First-principles data

Task: estimate the r2SCAN result for Sc5Ir (No. 12) (remark: without LO-TO splitting).
Answer: top optical phonon 263 cm⁻¹